| Formula | Symmetry | Case | Functional | Electron work function [eV] |
|---|---|---|---|---|
| Mn2Pd3(107) surface | I4/mmm | - | DFT (r2SCAN) | 4.54 |
| A15 Ti3Hg | Pm-3n | (321) surface | DFT (r2SCAN) | 3.68 |